First-principles data

Task: estimate the r2SCAN+rVV10 result for Fe₂CoPt₃ intermetallic (space group No. 10).
Answer: N(E) within ~0.2 eV of EF 0.598 states/eV per atom, electron spin polarization in an energy window around EF -56.78 % and max. atomic spin moment ms 3.324 μB

Q: What does DFT-PBEsol give for PtAg₃ intermetallic (space group No. 221) (+2% uniaxial strain along [001])?
A: The N(E) within ~0.2 eV of EF is 0.342 states/eV per atom, the mean carrier speed at the Fermi energy is 8.391 10⁵ m/s, the energy difference ΔE with respect to the unstrained lattice is 1.469 meV/atom and the uniaxial stress (+ tensile, − compressive) is 1.525 GPa.